monoclinic SrSiO₃ in Cm by DFT-r2SCAN → electronic contribution to the dielectric constant from r2SCAN 2.66